Computed values

Formula, System, Method, Remark, Voronoi atomic spin population ρ [electrons]
monoclinic HfO2, "lanthanum–silicon defect pair (La_{Hf}–Si_{Hf}), charge 0, spin 1/2, about C1 symmetry, nucleus: Si with 5 O at 1.67 to 1.84 Å, part of the defect, 2.99 Å from the atom with the most spin", r²SCAN on HSE06 geometries, "a lower, rearranged state exists", -0.004